With r2SCAN+D3(BJ), we obtain for chalcopyrite lithium indium disulfide a bulk modulus K of 43 GPa. With PET-OMat-S (machine-learned potential), we obtain for WCrO₆ (tungsten chromium oxide) [P4/mmm] a bulk modulus K of 141 GPa. With PET-OMat-S (machine-learned potential), we obtain for TiSiC2 [P63mc] a bulk modulus K of 180 GPa. Calculations on CdCl₂ (cadmium dichloride) [R-3m] (constrained to the CdBr₂ lattice) with PBE+D3(BJ) yield a bulk modulus K of 6 GPa. With PET-OMat-S (machine-learned potential), we obtain for Cd₃Be₃S₅Te [P3m1] a bulk modulus K of 57 GPa. Calculations on aurous oxide in the cuprite structure with GGA-PBEsol yield a bulk modulus K of 119 GPa. With GFN1-xTB (tight binding), we obtain for Cu₃BrI₂ [Cc] a bulk modulus K of 52 GPa. With RPBE, we obtain for Ti [Fm-3m] a bulk modulus K of 104 GPa. In experiments on Ti (P63/mmc), the bulk modulus is 104 GPa (293 K). Calculations on B2 CuZn with GGA-PBE yield a bulk modulus K of 114 GPa. Experimentally, CuZn (Pm-3m) has a bulk modulus of 116.2 GPa (298 K, adiabatic). With r2SCAN+rVV10, we obtain for ordered CdSe₀.₅S₀.₅ [P-4m2] a bulk modulus K of 58 GPa. With PET-OMAD-S (machine-learned potential), we obtain for AlScGaN₃ (aluminum scandium gallium nitride) [I4mm] a bulk modulus K of 213 GPa. Calculations on Mg2ZrTiO6 [P4/mmm] with rigid-ion Morse (force field) yield a bulk modulus K of 176 GPa.